DFT results

r2SCAN predicts that BaLi₅F₇ (space group P31c) (remark: without LO-TO splitting) has a highest optical phonon frequency at Γ of 657 cm-1.
r2SCAN predicts that ScHO (space group I4₁md) (remark: without LO-TO splitting) has a highest optical phonon frequency at Γ of 1514 cm-1.
r2SCAN+rVV10 predicts that GaIrVLi (space group F4̄3m) (remark: without LO-TO splitting) has a highest optical phonon frequency at Γ of 454 cm-1.
r2SCAN+rVV10 predicts that BiSbO₃ (space group F4̄3m) (remark: without LO-TO splitting) has a highest optical phonon frequency at Γ of 690 cm-1.